Q: What does HSE06 give for a Ga dangling bond (backed by three N) with added OH near the interface of SiO2 on the polar faces of GaN (0.6 Å into the GaN from interface 1, the Ga face, (0001), of GaN against SiO2) (remark: one site in one model; one charge is only metastable; a lower structure may be missing; the passivant also bonds to other atoms; its depth differs with its charge; this method missed its lab check)?
A: The Fermi level position above the GaN VBM where the stable charge state changes between +2 and 0 is -0.01 eV.

Q: What does r²SCAN give for an N vacancy near the interface of Al2O3 on GaN(0001) (6.2 Å into the GaN from interface 2, the N face, (000-1), of GaN against Al2O3) (remark: one site in one model; the same calculation in HSE06 missed its lab check)?
A: The Fermi level position above the GaN VBM where the stable charge state changes between +1 and 0 is 2.34 eV.

Task: estimate the HISS result for a Ga DB (3 N back-bonds) with Ge on the Ga site, Si₃N₄ on polar GaN, near-interface (depth 0.6 Å in the GaN, Ga-polar (0001) face against Si₃N₄, interface 1) (remark: one site in one model; the same calculation in HSE06 missed its lab check).
Answer: Fermi level position above the GaN VBM where the stable charge state changes between +2 and +1 1.49 eV and Fermi level position above the GaN VBM where the stable charge state changes between +1 and 0 1.97 eV

Q: What does HISS give for a near-interface interstitial H atom in the Al₂SiO₅-on-GaN(0001) stack (depth 1.8 Å in amorphous Al₂SiO₅ from interface 1 (Ga-polar (0001) GaN/a-Al₂SiO₅), q = +1: bonded to 1 O, q = -1: bonded to 1 Si) (remark: one site in one model; includes a wider rearrangement of the stack; not converged with the cell's size; its depth differs with its charge; the same calculation in HSE06 missed its lab check)?
A: The Fermi level position above the GaN VBM where the stable charge state changes between +1 and -1 is 3.26 eV.

Task: estimate the r²SCAN result for an Al-vacancy defect near the interface of pseudomorphically strained Al₀.₅Ga₀.₅N on GaN(0001) (3.5 Å deep in Al₀.₅Ga₀.₅N, from interface 2 (N-polar (0001̄) GaN against Al₀.₅Ga₀.₅N), 4-fold N coordinated) (remark: one site in one model; one charge is only metastable; the defect moves or rebonds away from this site; a broken-symmetry spin state; the same calculation in HSE06 missed its lab check).
Answer: Fermi level position above the GaN VBM where the stable charge state changes between +2 and +1 -0.36 eV